Crystal & Space group & Theory & Bulk modulus [GPa] \\
\hline
HfLi₂N₉V₆ & P6₃22, hexagonal & r2SCAN meta-GGA & 259 \\
Cu₂HgSe₄Ti & P4̄2m, tetragonal & r2SCAN meta-GGA & 32 \\
Cs₂SSe₂ & Pmn2₁, orthorhombic & r2SCAN meta-GGA & 13 \\
CsGaTe₃Zn & C2/c, monoclinic & r2SCAN meta-GGA & 24 \\